Computed values

Task: estimate the BEEF-vdW result for AuNb in No. 11.
Answer: density of states within about 0.2 eV of the Fermi energy 0.867 states/eV per atom and mean Fermi speed 4.635 10⁵ m/s

Q: What does HSE06 give for IrPb2O3 in No. 71?
A: The density of states within about 0.2 eV of the Fermi energy is 0.226 states/eV per atom.

Task: estimate the r2SCAN result for SnCdSeTe in P4mm.
Answer: density of states within about 0.2 eV of the Fermi energy 0.160 states/eV per atom and mean Fermi speed 6.648 10⁵ m/s

Q: What does LDA give for Pt2RhTa3 in No. 123?
A: The density of states within about 0.2 eV of the Fermi energy is 0.638 states/eV per atom.

Q: What does TM give for CuHfSn in P63mc (on the lattice of CuTiSn)?
A: The density of states within about 0.2 eV of the Fermi energy is 0.309 states/eV per atom.

Q: What does r2SCAN give for V2Al3 in C2/m (+2% uniaxial strain along [001])?
A: The density of states within about 0.2 eV of the Fermi energy is 0.355 states/eV per atom, the energy relative to the unstrained structure is 3.093 meV atom⁻¹ and the σ (uniaxial, tension positive) is 3.473 GPa.

Q: What does HSE06 give for C15 Co2Nb?
A: The density of states within about 0.2 eV of the Fermi energy is 0.883 states/eV per atom.

Task: estimate the SCAN+rVV10 result for FeNb5 in No. 65 (fixed V5Fe cell).
Answer: density of states within about 0.2 eV of the Fermi energy 0.543 states/eV per atom

Task: estimate the OFR2 result for Ir4Ru in No. 166.
Answer: density of states within about 0.2 eV of the Fermi energy 0.908 states/eV per atom

Q: What does LDA give for Ga2H2IBr3 in No. 156?
A: The density of states within about 0.2 eV of the Fermi energy is 0.432 states/eV per atom.

Q: What does PBEsol give for Fe2LaSi2 in No. 139?
A: The density of states within about 0.2 eV of the Fermi energy is 0.689 states/eV per atom.

Task: estimate the HISS result for Ca4Fe in Pm-3m (remark: doubtful: the run may have ended in a false, metastable or unconverged electronic or spin state).
Answer: density of states within about 0.2 eV of the Fermi energy 0.665 states/eV per atom, spin polarization around the Fermi energy -6.18 %, elastic stiffness coefficient c11 26.36 GPa, elastic stiffness coefficient c12 69.92 GPa, elastic stiffness coefficient c44 4.35 GPa and maximum local spin moment 3.014 μB